DFT results

| compound | symmetry | system | functional | remark | result |
|---|---|---|---|---|---|
| the aqueous cleavage of the Ge-Si bond of Ge(SiH3)(OH)2-SiH3 (a cluster model of SiGe) by HF | - | 3 further explicit waters, etchant at 1 mol/L, associative path | ωB97M-V/SMD//B3LYP-D4 | this method missed its lab check; ωB97M-V's barriers for Ge and SiGe are far above those from measured etch rates | gas-phase electronic contribution to ΔG‡ at 25 °C 106.6 kJ/mol; implicit solvation contribution to the free energy barrier at 25 °C -14.6 kJ/mol; zero-point energy contribution to the Gibbs free energy of activation at 25 °C 4.8 kJ/mol; thermal correction to ΔH‡ at 25 °C (ZPE not included) -1.3 kJ/mol; activation entropy term −TΔS‡ at 25 °C 53.0 kJ/mol |
| gaseous BrNO | - | name: nitrosyl bromide | ωB97X-D3(BJ) | - | ω_1 (harmonic, 3 modes in ascending order) 295 cm^-1; ω_2 (harmonic, 3 modes in ascending order) 593 cm^-1; ω_3 (harmonic, 3 modes in ascending order) 1927 cm^-1 |
| β-phase Si3N4(0001) covered by 6.0 OH and 6.0 NH per nm² | - | reaction O-[C3H9Si]* + Ru(EtCp)2 → O-Ru(EtCp)* + [C3H9Si]EtCp (Ru(EtCp)2 = bis(ethylcyclopentadienyl)ruthenium) at a full inhibitor layer of (dimethylamino)trimethylsilane (bound by SiMe3(NMe2) + H* → SiC3H9* + C2H7N; 2.0 per nm²), in-plane cell area 1.50 nm² | r2SCAN+rVV10 | not checked against measurements; from a constrained structure, not a true saddle; the slab has a lower form | transition-state energy referenced to the reactants at infinite separation 4.73 eV; activation energy from the adsorbed state 5.36 eV |
| polar Pca2₁ Hf0.5Zr0.5O2 containing Al on 6.25% of cation sites together with compensating O-site vacancies on 1.56% of O sites | - | ε = -1% (biaxial), (001) film, Hf15Zr15Al2O63 SQS supercell, uniform P reversal along the tetragonal-mediated path | r2SCAN | the same calculation in r2SCAN+rVV10 missed its lab check; the tetragonal structure is distorted; real films switch at far lower fields | E_c (intrinsic, max. path slope, forward) 8.2 MV/cm; E_c (intrinsic, max. path slope, backward) 6.0 MV/cm |
| non-crystalline InGaZnO4 formed by cooling at 3 kelvin per picosecond | - | In atom (bonded to 5 O; 3.74 Å from the defect) at an O vacancy holding one H (charge +1; as H on metal; the missing O was bonded to 1 Ga and 3 Zn; nearest metals Ga at 1.8 Å, Zn at 1.9 Å, Zn at 2.9 Å, Zn at 3.1 Å and Ga at 3.3 Å) | LAK on r2SCAN geometries | such values missed their lab check, which had only other elements; a learned potential made the glass; includes a lasting rearrangement of the glass | ¹¹⁵In nuclear quadrupole coupling constant (C_Q) 230 MHz |
| the reaction Al(CH3CH(CH2)CH3)2(Me-amd)* → Al(CH3CH(CH2)CH3)(Me-amd)* + CH3CH(CH2)CH3* on Al/Co-terminated CoAl(110) | - | Me-amd: N,N'-dimethylacetamidinate | r2SCAN+rVV10//rev-vdW-DF2 | the same calculation in rev-vdW-DF2 missed its lab check; the program warned about an electronic state; the saddle has no imaginary mode on a rigid slab; the slab's lower magnetic state isn't used | energy barrier for the surface reaction from the adsorbed initial state 0.33 eV |
| an antiparallel bilayer of ZrSe2 sliding from AbC AcB to AbC BaC stacking | - | under a vertical pressure of 8 GPa, sites lettered from the bottom, anions in capitals | rev-vdW-DF2 | the same calculation in r2SCAN+rVV10 missed its lab check; sensitive to the choice of valence shells | domain wall (DW) width (shear type, Frenkel-Kontorova estimate) 2.03 nm |
| polar Pca2₁ ZrO2 containing Sm on 12.5% of cation sites together with compensating O-site vacancies on 3.12% of O sites | - | cell and ions relaxed to zero stress, single Zr28Sm4O62 SQS cell | r2SCAN+rVV10 | not checked against measurements; a more distorted form of the stress-free polar phase is lower | average high-frequency dielectric constant ε_∞ 4.89 |
| initially bare InP(110), after adsorbing 4.1 F per nm² | - | reaction 1/2 F2(g) → F(surface), 1.47 nm² cell | r2SCAN+rVV10 | this method missed its lab check on metals; a rebuilt layer, which a real surface needn't reach | mean ΔE_rxn from zero up to this coverage -3.50 eV; incremental reaction energy, averaged from 2.7 per nm² up to this coverage -3.60 eV |
| yttrium substituted for hafnium and complexed with one oxygen vacancy at the head-to-tail 90° (011) domain boundary in orthorhombic HfO2 (space group Pca21) | - | a twin that exchanges b and c, by the operation (a,c,b), charge +1, defect at (0.5, 0, 0.5) and (0.25, -0.25, 0.75) of the non-polar parent's cell, 3-fold O site, one defect per 74 Å² of wall, wall moving with oxygen staying in its cation tetrahedron | r2SCAN+rVV10 | not checked against measurements | intrinsic domain-wall motion barrier (no defect) for the same wall area 0.069 eV |
| atomic Cl adsorbed on bare Si(111), with adatoms and rest atoms (2×2) | - | surface concentration 0.65E14 cm-2 | r2SCAN+rVV10 | the gap nearly closes, so it's sensitive to the cell and method | adsorption-induced vacuum level shift 0.09 eV; unsigned net spin moment of the adsorbate by Hirshfeld population analysis 0.00 Bohr magnetons |
| bare Ru(0001) | - | reaction [C6H17N2Si]* + HfI4 → I* + [C6H17N2Si]HfI3* at a full inhibitor layer of bis(dimethylamino)dimethylsilane (bound by SiMe2(NMe2)2 → SiC6H17N2* + ½ H2; 1.9 per nm²), 1.57 nm² cell | rev-vdW-DF2//r2SCAN+rVV10 | not checked against measurements | reaction energy from the separated reactants to the adsorbed products -1.10 eV |
| HCl adsorbed on Cl-precovered Rh(111) with 7.0 Cl atoms per nm² | - | slab cell with a surface area of 1.01 nm² | rev-vdW-DF2 | - | chlorine–hydrogen bond length in the adsorbate 1.31 Å |
| gaseous SeHPh⁺ | - | doublet, cation of: hydrido(phenyl)selenium | ωB97X-D3(BJ) | - | Hirshfeld charge on Se 0.40 e; Hirshfeld charge on the terminal H atom bonded to the central Se 0.10 e; Hirshfeld charge on the phenyl ligand 0.50 e; Hirshfeld spin density on Se 0.51; Hirshfeld spin population of the monatomic H ligand on the central Se 0.01; Hirshfeld spin population on the phenyl ligand 0.48 |
| LuNi2Si2 | I4/mmm, #139 | - | r2SCAN + SOC | not checked against measurements | ρλ along the a axis at constant λ 11.5 ×10⁻¹⁶ Ω m²; ρλ along the c axis at constant λ 7.44 ×10⁻¹⁶ Ω m²; directionally averaged resistivity–mean free path product, constant-λ approximation 9.75 ×10⁻¹⁶ Ω m² |
| self-trapped holes (a peroxide at charge +2) in amorphous Ga2O3 | - | on atoms within a few Å of an O site at the top of the valence band, originally bonded to Ga at 1.84 Å, Ga at 1.92 Å, Ga at 2.11 Å, Fermi level at the conduction band minimum, against the perfect film | HISS | a learned potential made the glass; not checked against measurements, and a related check on crystals missed; a single hole may be bound too weakly; one site in one model; a lower form of another sort isn't counted | formation energy of the defect in the +1 charge state 3.37 eV |